Computed values

formula	symmetry	case	theory	average volume per atom [Å³/atom]
CoNiSi4	P4/mmm	-1.5% uniaxial strain along [001]	PET-MAD-S 1.6 (machine-learned potential)	12.6